Calculated properties

crystal & space group & method & average electron effective mass [mₑ] \\
\hline
calcium europium bismuth oxide (Ca₃EuBi₂O) & I4mm & r2SCAN+rVV10 & 0.18 \\